## Cr3WSb8 (P422)
PBEsol+SOC results
remark: doubtful: it includes the strain energy of another functional's geometry
enthalpy of mixing ΔH_mix from the I4/mcm end members CrSb2 and WSb2: -10.87 meV atom⁻¹